amorphous HfO2 with 6.7 OH per nm², reaction C8H11O2Si* + H* → C6H6 + C2H6O2Si* at a full inhibitor layer of trimethoxy(phenyl)silane (bound by SiPh(OMe)3 + H* → SiC8H11O2* + CH4O; 2.5 per nm²), 1.19 nm² cell by transition-state theory on ωB97M-V//r2SCAN+rVV10 (remark: r2SCAN+rVV10 missed its lab check on layers' densities and losses; one patch of a glass that a learned potential made; other bonds change too; with estimated vibrations) → log10 of the first-order rate constant of the forward reaction in s⁻¹ at 250 °C -4.0
bare Ru(0001), bis(acetylacetonato)dicarbonylruthenium adsorbed on a full inhibitor layer of acetic acid (bound by AcOH → C2H3O2* + ½ H2; 7.6 per nm²), 1.57 nm² cell, gas at 10 Pa by transition-state theory on rev-vdW-DF2//r2SCAN+rVV10 (remark: not checked against measurements; with estimated vibrations) → log10 θ_eq of the intact molecule at 250 °C, neglecting reactions -11.6
Cu(111) (clean surface), reaction Ru(PhEt)(Et-chd) → RuC8H12* + C8H10* (Ru(PhEt)(Et-chd) = (1-ethyl-1,4-cyclohexadiene)(ethylbenzene)ruthenium), 1.48 nm² of surface per supercell by rev-vdW-DF2//r2SCAN+rVV10 (remark: r2SCAN+rVV10 missed its lab check on barriers; an approximate top, which may be no true saddle) → ΔE‡ (from the adsorbed state) 0.90 eV, apparent barrier (transition state vs. separated reactants) -0.03 eV
a-SiO2 slab with 4.1 surface OH per nm², reaction O-H* + MoCl5 → O-MoCl4* + HCl at a full inhibitor layer of (dimethylamino)dimethyl(octyl)silane (bound by SiMe2(nOct)(NMe2) + H* → SiC10H23* + C2H7N; 2.8 per nm²), less one molecule per cell,, supercell area 1.45 nm², p_gas = 10 Pa by transition-state theory on HSE06-D3(BJ)//r2SCAN+rVV10 (remark: not checked against measurements; one patch of a glass that a learned potential made; the reference layer relaxed to a lower form; the slab has a lower form; with estimated vibrations) → log10(r_net / s⁻¹) per site at 250 °C, competing reactions neglected -0.8, log10(r_net / s⁻¹) per site at 400 °C, competing reactions neglected -1.1, log10(r_net / s⁻¹) per site at 550 °C, competing reactions neglected -1.3
bare TiN(100), RuO4 adsorbed on a full inhibitor layer of butyltrihydroxysilane (bound by Si(nBu)(OH)3 → SiC4H11O3* + ½ H2; 5.6 per nm²), 1.78 nm² cell, gas at 10 Pa by transition-state theory on optB88-vdW//r2SCAN+rVV10 (remark: not checked against measurements; with estimated vibrations) → log10 θ_eq of the intact molecule at 250 °C, neglecting reactions -6.1
W(110) (clean surface), reaction [C4H9S]* + Mo(NMe2)4 → NMe2* + [C4H9S]Mo(NMe2)3 (Mo(NMe2)4 = tetrakis(dimethylamido)molybdenum) at a full inhibitor layer of butanethiol (bound by BuSH → C4H9S* + ½ H2; 6.1 per nm²), supercell area 1.48 nm², p_gas = 10 Pa by transition-state theory on r2SCAN+rVV10 (remark: not checked against measurements; a structure isn't fully relaxed; an inhibitor lifts off the surface, over an unknown barrier; from a constrained structure, not a true saddle; its electronic state is in doubt; with estimated vibrations) → log10 of the forward prefactor in s⁻¹ at 250 °C, with the adsorbed state as the initial state 8.6, log10 of the surface reaction rate constant relative to the adsorbed state, k in s⁻¹, T = 250 °C -67.4
Mo(110) (clean surface), reaction Ru(tmm)(CO)3 → Ru(tmm)(CO)3* (between the inhibitors; Ru(tmm)(CO)3 = tricarbonyl(trimethylenemethane)ruthenium) at a full inhibitor layer of (dimethylamino)trimethylsilane (bound by SiMe3(NMe2) → SiC5H14N* + ½ H2; 2.0 per nm²), supercell area 1.54 nm², p_gas = 10 Pa by transition-state theory on rev-vdW-DF2//r2SCAN+rVV10 (remark: not checked against measurements; from a constrained structure, not a true saddle; its electronic state is in doubt; the inhibitors move aside, over an unknown barrier; the top may be a constrained point on the way into the layer; with estimated vibrations) → activation energy of the reaction from the adsorbed state, from the local Arrhenius slope at 250 °C 0.44 eV, log10 of the surface reaction rate constant relative to the adsorbed state, k in s⁻¹, T = 250 °C 6.7
β-Si3N4(0001) covered with Cl (6.0 nm⁻²) and NH (6.0 nm⁻²), reaction Cl* + RuO4 → RuO4Cl* (bound by one of its O in the place of that Cl), 1.50 nm² of surface per supercell by r2SCAN+rVV10 → partial charge of the reacting Si atom at the transition state from Bader analysis 3.13 e, partial charge of the reacting Cl atom at the transition state from Bader analysis -0.62 e, partial charge of the reacting Ru atom at the transition state from Bader analysis 2.40 e, partial charge of the reacting O atom at the transition state from Bader analysis -1.00 e